Computed values

Task: estimate the LAK result for Ti2W2Cu in Cm, #8 (uniaxial strain ε = +2% along [010]).
Answer: density of states within about 0.2 eV of the Fermi level 0.864 states/eV per atom

Q: What does DFT-r2SCAN give for Hf2SnO6 in Immm?
A: The formation energy is -3.09 eV/atom.

Task: estimate the DFT-PBE result for Nb4AsP3 in Cc, #9 (Cc ordered phase, 38% dissimilar pairs).
Answer: energy relative to the C2 order -5.371 meV/atom

Task: estimate the optB88-vdW result for TaNbS3Se in P3m1, #156 (biaxial ε_∥ = +0.8%, (0001) plane).
Answer: density of states within about 0.2 eV of the Fermi level 0.861 states/eV per atom

Q: What does DFT-r2SCAN give for germanium carbide in P3m1, #156 (biaxial ε_∥ = -3%, (0001) plane)?
A: The volume is 11.3 Å³/atom.

Q: What does DFT (LDA) give for zinc manganite in Imma, #74 (biaxial ε_∥ = +1%, (001) plane)?
A: The magnetic moment is 0.29 μB/atom.

Q: What does SevenNet-0 (machine-learned potential) give for HfSi2O6 in C222?
A: The volume is 17.3 Å³/atom.

Q: What does DFT-r2SCAN give for Gd2CoTiO6 in Fm-3m, #225?
A: The magnetic moment is 1.47 μB/atom.